* monoclinic zirconium(IV) oxide, strontium incorporated on the zirconium sublattice neighboring nitrogen incorporated on the oxygen sublattice, charge +2, spin 1/2, on the O site with 3 Zr at a mean 2.09 Å, about C1 symmetry, nucleus: Zr with 7 O at 2.01 to 2.32 Å and 1 N at 2.63 Å, 2.63 Å from the atom with the most spin: HSE06 (remark: the isotropic part is numerically unsure by about 3 MHz; the isotropic part lacks core polarization) ⁹¹Zr principal hyperfine coupling constant of smallest magnitude -8.12 MHz, zirconium-91 principal hyperfine coupling (intermediate in magnitude) -9.36 MHz, ⁹¹Zr hyperfine interaction tensor eigenvalue of greatest magnitude -11.9 MHz